r²SCAN gives Sr2Bi2O7 (C2/m) a lattice constant a of 7.261 Å, a lattice constant b of 10.64 Å, a lattice constant c of 5.682 Å, a density of 5.450 g/cm³, a mean distance to the nearest neighbour of 2.081 Å and a β of the conventional cell of 101.8 °. r2SCAN+SOC predicts that Ta2WGe2 (P4/mbm) (+3% biaxial strain in the (001) plane) has a density of states within about 0.2 eV of the Fermi level of 0.543 states/eV per atom, an energy relative to the unstrained cell of 27.58 meV/atom and a mean in-plane stress, positive in tension of 8.592 GPa. rVV10 predicts that C2H10N2OSe3W (P21/c) has a volume of 12.4 Å³ per atom. GGA-PBEsol predicts that Rb3VSeTe3 (R3m) (remark: doubtful) has a static permittivity of 10.3. r2SCAN+D3(BJ) predicts that MgAg2TiSe4 (I-4) has an energy of formation of -0.82 eV per atom. GGA-PBEsol gives Mg2La2Sb2C (I4/mmm) an elastic constant C33 of 107.4 GPa, an elastic constant C44 of 23.38 GPa, a Poisson's ratio (Hill average) of 0.243, a longitudinal speed of sound in a polycrystal of 4.393 km/s, a transverse speed of sound in a polycrystal of 2.558 km/s and an elastic Debye temperature of 291.6 K. WC gives Au7Ag2In2 (C2/m) (+1% uniaxial strain along [001]) a density of states within about 0.4 eV of the Fermi level of 0.285 states/eV per atom. r²SCAN predicts that TiV2Fe (Immm) has a bulk modulus of 199 GPa. SevenNet-0 (machine-learned potential) predicts that CrFe2Ni5 (I4/mmm) (remark: without LO-TO splitting) has a top optical phonon of 289 cm⁻¹. r²SCAN gives Ti6PtIn (Pm-3) (at 1.5 GPa) a volume of 16.6 Å³ per atom. SevenNet-l3i5 (machine-learned potential) gives Fe2AlB2 (Cmmm) (+3.6% shear strain between [100] and [001]) an energy relative to the unstrained cell of 5.702 meV/atom and a shear stress of 5.456 GPa. GGA-PBEsol gives Ti3VAl2N2 (P-3m1) a density of states within about 0.4 eV of the Fermi level of 0.481 states/eV per atom. GGA-PBEsol predicts that VNiGe (Pnma) has an energy of formation of -0.39 eV per atom. SevenNet-l3i5 (machine-learned potential) predicts that L12 TiCo3 has a shear modulus (Hill average) of 41.28 GPa, a Young's modulus (Hill average) of 112.9 GPa, an elastic constant C11 of 163.7 GPa, an elastic constant C12 of 130.2 GPa, an elastic constant C44 of 74.41 GPa and a Poisson's ratio (Hill average) of 0.367. mTASK predicts that Ag2SnCl6 (R-3) (-3% biaxial strain in the (0001) plane) has a calculated smallest direct gap of 2.947 eV. GGA-PBEsol predicts that ordered KTa0.5Nb0.5O3 (Cm) (remark: without LO-TO splitting) has a top optical phonon of 824 cm⁻¹. HSE predicts that ordered ScSe0.2S0.8 (Immm) (-1.5% uniaxial strain along [100]) has a calculated band gap of 0.00 eV. r²SCAN gives ordered Ba0.5Sr0.5PdRh2In4 (P2/m) a volume of 22.4 Å³ per atom. GGA-PBEsol predicts that ordered Mg0.25Cd0.75Se0.25Te0.75 (R3m) has a volume of 32.2 Å³ per atom. LDA gives AuZnGa2 (Cmcm) a density of states within about 0.2 eV of the Fermi level of 0.271 states/eV per atom. MACE-MPA-0 (machine-learned potential) predicts that HfPdMnGa (F-43m) has a bulk modulus of 113 GPa. GGA-PBEsol gives Ba2SeH2 (I4/mmm) (+1.6% uniaxial strain along [100]) a mean electron mass of 0.45 electron masses. LDA gives RuPtAl2 (P4/mmm) a density of states within about 0.2 eV of the Fermi level of 0.174 states/eV per atom and a mean Fermi velocity of 7.565 10⁵ m/s. PET-OMat-S (machine-learned potential) predicts that TiV3Mn4 (Fmmm) has a shear modulus (Hill average) of 95.35 GPa, a Young's modulus (Hill average) of 247.9 GPa, a highest zone-centre vibration of the computed cell of 334.4 cm⁻¹, an energy relative to the Pmmm order of 1.111 meV/atom, a Poisson's ratio (Hill average) of 0.300 and a longitudinal speed of sound in a polycrystal of 6.822 km/s.